Computed values

Measurements on FeVO4 (phase I, P-1) find a band gap of 2.1 eV.
Q: What does PBEsol+DMFT at 600 K with no U on the anions give for CrVO4-type iron vanadate (double counting: following, bands: pbesol, kelvin: 600, wavelength: 633)?
A: The E_g (paramagnetic, DMFT optics) is 2.2 eV, the reflectivity at 633 nm (DMFT) is 18 %, the optical absorption coefficient α at λ = 633 nm (DMFT) is 0.0 per μm, the DMFT absorption onset (α = 5 μm⁻¹) in the insulating state is 2.5 eV and the DMFT-calculated solar absorptivity of the insulator at a film thickness of 200 nm is 20 %.

Task: estimate the PBEsol+DMFT at 600 K with no U on the anions result for FeCaTeO6 in C2 (double counting: following, bands: pbesol, kelvin: 600, wavelength: 633).
Answer: E_g (paramagnetic, DMFT optics) 0.5 eV, reflectivity at 633 nm (DMFT) 16 %, optical absorption coefficient α at λ = 633 nm (DMFT) 1.4 per μm, DMFT absorption onset (α = 5 μm⁻¹) in the insulating state 2.3 eV and DMFT-calculated solar absorptivity of the insulator at a film thickness of 200 nm 39 %

Q: What does r2SCAN+DMFT at 600 K with no U on the anions give for O1-nickel dioxide in P-3m1 (double counting: following, bands: r2scan, kelvin: 600, wavelength: 633)?
A: The E_g (paramagnetic, DMFT optics) is 1.3 eV, the reflectivity at 633 nm (DMFT) is 44 %, the optical absorption coefficient α at λ = 633 nm (DMFT) is 28.4 per μm, the DMFT absorption onset (α = 5 μm⁻¹) in the insulating state is 1.5 eV and the DMFT-calculated solar absorptivity of the insulator at a film thickness of 200 nm is 63 %.